Simulation summary

- Ta3NbO10 in Pm: PBEsol energy of mixing from Ta2O5 and Nb2O5 in the Pbam structure 0.601 meV/atom
- TaNbO5 in Pmc2_1: rSCAN (remark: doubtful: it includes the strain energy of another functional's geometry) energy of mixing from Ta2O5 and Nb2O5 in the Pbam structure 0.714 meV/atom